## HfFe6Ga6 (space group Immm)
r2SCAN results
magnetization M: 1.1 μB/atom

## Tl2PbO2 (space group P-3m1)
r²SCAN+rVV10 results
shear modulus G: 18 GPa
elastic modulus: 46 GPa

## Bi11Sb (space group Cm)
r²SCAN+D4 results
magnetization M: 0.0 μB/atom

## Rb8Mn4F19 (space group Pm-3m)
HSE06 results
magnetization M: 0.2 μB/atom

## Gd2Rh6B (space group R3m)
r2SCAN results
shear modulus G: 58 GPa
elastic modulus: 158 GPa

## Na3Lu4AuO8 (space group R-3m)
r2SCAN results
E_form: -2.9 eV/atom

## In4Sn3O12 (space group P-1)
r2SCAN results
atomic volume: 12 Å³/atom

## Mg9Pt4Ge (space group P63/mmc)
r2SCAN results
magnetization M: 0.0 μB/atom

## CuMgGaO4 (space group Imma)
r2SCAN results
max. atomic moment: 1.01 Bohr magnetons
magnetic polarization J: 0.00 T
ferromagnetic stabilization energy relative to the lowest competing magnetic order: -39 meV per magnetic atom

## BaAl2Si2 (space group P-3m1)
PBE results
magnetization M: 0.0 μB/atom

## SbAs3Se6 (space group P21)
r²SCAN+rVV10 results
atomic volume: 27 Å³/atom

## beta-B2O3 (space group Cmc21)
r²SCAN0 results
theoretical minimum direct energy gap: 12.24 eV
crystal density: 3.16 g/cc
decomposition energy ΔEd (compound minus competing phases): -1966 meV atom⁻¹
lab value: density 3.11 g/cm³ (B2O3-II)